Calculated properties

Formula, System, Functional, Remark, Result
amorphous InGaZnO4 of low density (4.75 g/cm³), "Zn atom (bonded to 4 O; 3.01 Å from the defect) at an O vacancy holding two H (charge 0; as two H on metals; the missing O was bonded to 1 In and 3 Zn; nearest metals Zn at 1.9 Å, In at 2.0 Å, Zn at 2.1 Å, Zn at 2.9 Å and Zn at 3.1 Å)", LAK on r2SCAN geometries, such values missed their lab check; a learned potential made the glass, quadrupole coupling C_Q of ⁶⁷Zn 9.2 MHz
amorphous InGaZnO_x (In/Ga/Zn molar ratio 1/3/6), "Zn atom (bonded to 4 O; 3.76 Å from the defect) (the higher in coupling of 2 such) at an O vacancy (charge 0; the missing O was bonded to 1 In, 1 Ga and 2 Zn; nearest metals Ga at 1.7 Å, Zn at 1.7 Å, Zn at 1.9 Å, In at 2.8 Å and Ga at 3.5 Å)", LAK on r2SCAN geometries, such values missed their lab check; a learned potential made the glass, quadrupole coupling C_Q of ⁶⁷Zn 18.2 MHz
amorphous InGaZnO_x (In/Ga/Zn molar ratio 5/1/3), "Zn atom (neighbours O at 1.93, 1.96, 1.99 and 2.00 Å; nearest metal Zn at 2.94 Å; 2.61 Å from the defect) at interstitial H (charge +1; as a hydroxyl; nearest metals Zn at 2.6 Å, In at 2.8 Å, Zn at 2.8 Å, In at 2.9 Å and Ga at 3.0 Å)", LAK on r2SCAN geometries, such values missed their lab check; a learned potential made the glass; includes a lasting rearrangement of the glass, quadrupole coupling C_Q of ⁶⁷Zn 17.4 MHz; field-gradient asymmetry η 0.78
amorphous In-Zn oxide (In:Zn = 1:3), "Zn atom (bonded to 4 O; 3.18 Å from the defect) at an O vacancy holding two H (charge +2; as one H on metal and a hydroxyl; the missing O was bonded to 1 In and 3 Zn; nearest metals Zn at 2.0 Å, Zn at 2.3 Å, Zn at 2.4 Å, In at 2.4 Å and Zn at 3.2 Å)", LAK on r2SCAN geometries, such values missed their lab check; a learned potential made the glass, quadrupole coupling C_Q of ⁶⁷Zn 22.3 MHz